CoRhMo₂ (Pmmm, No. 47) | PET-OMat-S (machine-learned potential) | lowest zone-centre optic mode frequency (negative when imaginary) 115.6 1/cm